Formula & System & Method & Remark & Average bond distance in metal layer 1 counting inward from the surface (mean of top and bottom) [Å] & Average bond distance in metal layer 2 counting inward from the surface (mean of top and bottom) [Å] \\
\hline
free-standing HfO₂ slab (parent phase: tetragonal P42/nmc, orientation: (100), cation layers: 4) & indexing cell: 3.6 × 3.6 × 5.2 Å, adsorbates: none & r²SCAN+rVV10 & not checked against measurements; the film left that phase as it relaxed, and what it became depends on the search & 2.100 & 2.119 \\